{"compound": "gaseous W(CO)4(NH3)⁺", "system": "doublet, cation of: amminetetracarbonyltungsten", "method": "ωB97X-D3(BJ)", "minimum center–ligand bond length r(W–C) [angstrom]": 1.995, "center-to-ligand d_max(W–C) [angstrom]": 2.069, "r(W-N) [angstrom]": 2.271, "narrowest C–W–C angle [degrees]": 87, "maximum C–W–C valence angle [degrees]": 180, "smallest ∠(C–W–N) [degrees]": 90}
{"compound": "gaseous W(CO)4(NH3)⁻", "system": "doublet, anion of: amminetetracarbonyltungsten", "method": "ωB97X-D3(BJ)", "minimum center–ligand bond length r(W–C) [angstrom]": 1.933, "center-to-ligand d_max(W–C) [angstrom]": 2.028, "r(W-N) [angstrom]": 2.354, "narrowest C–W–C angle [degrees]": 88, "maximum C–W–C valence angle [degrees]": 165, "smallest ∠(C–W–N) [degrees]": 88}
{"compound": "gaseous WMe6⁺", "system": "doublet, rearranged, cation of: hexamethyltungsten", "method": "ωB97X-D3(BJ)", "shortest d(W–C) [angstrom]": 2.044}
{"compound": "gaseous WCp(CO)(NO)", "system": "name: carbonyl(cyclopentadienyl)(nitrosyl)tungsten", "method": "ωB97X-D3(BJ)", "remark": "a ground state's spin is unsure", "minimum center–ligand bond length r(W–C) [angstrom]": 1.972, "center-to-ligand d_max(W–C) [angstrom]": 2.403, "r(W-N) [angstrom]": 1.790, "angle at W between C and the center of the Cp ring [degrees]": 120, "angle C-W-N [degrees]": 92, "Cnt–W–N angle (Cnt = cyclopentadienyl centroid) [degrees]": 127}
{"compound": "gaseous W(CO)3(PH3)⁺", "system": "doublet, cation of: tricarbonyl(phosphine)tungsten", "method": "ωB97X-D3(BJ)", "minimum center–ligand bond length r(W–C) [angstrom]": 1.959, "center-to-ligand d_max(W–C) [angstrom]": 2.081, "r(W-P) [angstrom]": 2.519, "narrowest C–W–C angle [degrees]": 81, "maximum C–W–C valence angle [degrees]": 95, "smallest ∠(C–W–P) [degrees]": 88}